Computed values

RPBE at r2SCAN's lattice gives Be on Al's site next to a vacancy of As in zinc-blende AlAs (space group F-43m) (charge 0, C3v symmetry) a mean Be–As distance over 3 neighbors of the defect Be atom in a 64-site cell with one k-point of 2.207 Å.